* Zr2CoNi in P21/m, +1% biaxial strain in the (001) plane, other dimensions held: GGA-PBEsol min. optical phonon freq. at Γ (imag. as negative) 90.04 1/cm